crystal  space group  case  functional  remark  electronic DOS in a window of about ±0.2 eV centered on the Fermi energy [states/eV per atom]
VTaN2  Imm2  on the lattice of VWN2  r2SCAN  doubtful  0.064